First-principles data

compound; symmetry; case; method; remark; result
perovskite BaZrO3 with 1 Ca for Zr and 1 O vacancy in 8 formula units; -; lowest arrangement found, stress-free, space group Pm, pseudocubic axes a ≤ b ≤ c, single domain at 0 K and fixed strain; GGA-PBEsol; "the same calculation in r2SCAN+rVV10 missed its lab check; the cell is polar, so this may be a frozen ferroelectric's response"; "mean static relative permittivity 44.8; zero-frequency relative permittivity along a 49.4; static dielectric tensor component ε_bb 44.0; static dielectric tensor component ε_cc 41.1"
alpha-quartz SiO2; P3221; nearest-neighbor Ge_Si–F_i pair, in its lowest form at each charge; HSE; not checked against measurements; "Ω_rel for q = -1 with E_F at the valence-band maximum 26.7 Å³; relaxation volume of the defect with charge -1, electron chemical potential at the CBM 9.9 Å³; slope of defect formation energy vs. (001) biaxial tensile strain, charge state -1, Fermi level at VBM -133 meV/%; lowest slope of formation energy vs. tensile strain among defect orientations, uniaxial stress along [100], charge -1, Fermi level at the valence band maximum -74 meV/%; maximum strain derivative of the defect formation energy over orientations, uniaxial tension along [100], charge state -1, Fermi level at the VBM -46 meV/%"
bare m-HfO2(001) surface; -; O atom (bonded to Ru, and to O and Hf of the surface) of intact adsorbed RuO4, coverage 0.95 per nm²; r2SCAN ΔSCF on r2SCAN+rVV10 geometries; "its lab check passed, but had no case like this; the surface is metastable, as it has a lower form; a bond of the surface opens; less sure, as electrons probably drifted into a level that the hole pulls down"; "O 1s BE (vs. E_vac of the adsorbate-free surface, one-point calibration to experiment) 539.11 eV; O 1s CLS relative to the substrate component 3.06 eV; final-state relaxation term in BE(O 1s) − BE(substrate O 1s) -0.30 eV"
reaction Rh(CH2CHCHCH2)(Cp)* → Rh(CH2CHCCH2)(Cp)* + H* on Rh(111) precovered with 7.6 CO per nm²; -; 1.57 nm² cell; harmonic transition-state theory on RPBE//rev-vdW-DF2; "an adsorbate's ring lies on the surface, and has nearly left its metal; may be too fast, as any rise to the separated fragments isn't counted; the reactant is unbound in this method, so this means little"; "log10 k_f(200 °C) in s⁻¹ -2.2; log10 k_f(300 °C) in s⁻¹ 0.5; log10 k_f(400 °C) in s⁻¹ 2.4"
gaseous SiCl(NMe2); -; name: chloro(dimethylamido)silicon; G0W0@ωB97X-D3(BJ)//ωB97X-D3(BJ); not checked against measurements; "E_B of occupied level 12 (numbered from the HOMO, degenerate levels grouped) 21.3 eV; E_B of occupied level 13 (numbered from the HOMO, degenerate levels grouped) 23.5 eV; E_B of occupied level 14 (numbered from the HOMO, degenerate levels grouped) 24.7 eV; E_B of occupied level 15 (numbered from the HOMO, degenerate levels grouped) 28.3 eV"
interfacial As dangling bond backed by two Ga and one Al, with H added, in Al2O3 on As-terminated GaAs(001); -; 1.0 Å into the GaAs from interface 2, the lower As-terminated (001) face of GaAs against Al2O3; HISS; "one site in one model; a lower structure may be missing; not checked against measurements"; "E_bind(H) (relative to the isolated atom, ε_F at the VBM of GaAs, positive if exothermic) 1.72 eV; hydrogen binding energy referenced to the isolated atom (Fermi energy at the center of the GaAs bandgap, positive if favorable) 1.90 eV; binding energy with respect to free atomic hydrogen for a Fermi level at the GaAs conduction-band edge (positive means favourable) 1.99 eV"
iridium adatom on molybdenum (100); -; -; GGA-PBEsol; -; energy change upon incorporation by exchange with a surface atom -0.291 eV
B on C's site with added H near the interface of SiO2 on the polar faces of 4H-SiC; -; 1.3 Å into the 4H-SiC from interface 1, the Si face, (0001), of 4H-SiC against SiO2; HISS; "one site in one model; its depth differs with its charge; the same calculation in HSE06 missed its lab check"; (+1/0) charge transition level above the VBM of 4H-SiC 0.31 eV
gaseous InI3; -; name: indium triiodide; binary-encounter-Bethe (BEB) theory on Hartree-Fock orbitals with an ωB97M-V threshold; this method missed its lab check; maximum of the total ionization cross section σ_ion(E) for electron collisions 19.0 Å²
amorphous indium gallium zinc oxide with an atomic ratio of In:Ga:Zn = 5:1:6; -; 90 O atoms, defect-free, quenched sample 5; LAK on r2SCAN geometries; "such values missed their lab check; a learned potential made the glass"; "mean absolute ¹⁷O quadrupolar coupling constant C_Q over all sites 2.86 MHz; site-averaged magnitude of the ¹⁷O NMR quadrupolar coupling C_Q (24 sites with 3 metal atoms in the first coordination shell) 4.10 MHz; site-averaged magnitude of the ¹⁷O NMR quadrupolar coupling C_Q (66 sites with 4 metal atoms in the first coordination shell) 2.41 MHz"
fluorinated w-ZnO(10-10) (11.9 F/nm²); -; ligand transfer F* + Ga(NMe2)3 → NMe2* + GaF(NMe2)2, which hands NMe2 to a top Zn atom (originally bonded to 4 F and 1 O), 1.34 nm² cell; RPBE//r2SCAN+rVV10; "not checked against measurements; its electronic state is in doubt; the surface is metastable, as it has a lower form"; "ΔE of the deepest bound state found vs. the separated reactants -0.61 eV; energy of the separated products relative to the most strongly bound state found 0.18 eV"
gas-phase protolysis Rh(EtCp)(chd) + HCl → Rh(chd)Cl + EtCpH; -; EtCpH: 1-ethylcyclopentadiene, chd: 1,3-cyclohexadiene; ωB97X-D3(BJ); -; "ΔS of reaction at 1 bar and 298 K 55.3 J/(mol K); zero-point energy difference (products minus reactants) 8.0 kJ/mol"